## RhAu3 [Pm-3m]
DFT-LDA results
formation energy: 0.18 eV/atom

## LaBiO2Se [P21/m, no. 11], +3% uniaxial strain along [001], other dimensions held
HSE results
calculated band gap: 2.96 eV

## CoCu5 [Cmmm, no. 65]
GGA-PBEsol results
formation energy: 0.12 eV/atom

## PtZr3SSe7 [P3m1]
rVV10 results
remark: without LO-TO splitting
highest zone-center phonon: 295 cm-1

## Ir5Ni [P4/mmm]
HISS results
calculated band gap: 0.00 eV

## BaTa2O6 [P-31m, no. 162], +1.6% biaxial strain in the (0001) plane
GGA-PBEsol results
calculated band gap: 4.09 eV
lab value: unstrained BaTa2O6 (orthorhombic): band gap = 4.1 eV

## AlN [P42/mnm, no. 136], -1% biaxial strain in the (110) plane
GGA-PBEsol results
energy relative to the unstrained cell: 3.083 meV/atom
mean in-plane stress, positive in tension: -4.468 GPa

## zinc-blende InSb [F-43m, no. 216]
GGA-PBEsol results
mean lattice thermal conductivity at 300 K: 14.61 W/(m K)
mean lattice thermal conductivity at 300 K with a single isotope of each element: 14.71 W/(m K)
lab value: thermal conductivity = 0.18 W/(cm K) (300 K)

## Ti3Si [Pm-3n, no. 223]
r2SCAN+rVV10 results
formation energy: -0.48 eV/atom

## LiScC [F-43m]
DFT-LDA results
calculated band gap: 0.95 eV

## KGaSe2 [C2/c, no. 15], +1.6% biaxial strain in the (001) plane
DFT-LDA results
volume: 28.1 Å³/atom

## TlSe3Cl [R3m]
HSE results
calculated smallest direct gap: 2.180 eV